{"formula": "single Au adatom on bare CoSi2(111), ending in a Si-Co-Si trilayer", "xc": "r2SCAN+rVV10", "distance to the closest Si atom at the energetically most favorable site [Å]": 2.48, "vertical distance above the outermost atom of the clean surface, at the minimum-energy site [Å]": 1.05, "QTAIM (Bader) charge at the minimum-energy site [e]": -0.56, "abs(m_s) of the adatom from Hirshfeld partitioning, lowest-energy adsorption site [μB]": 0.00}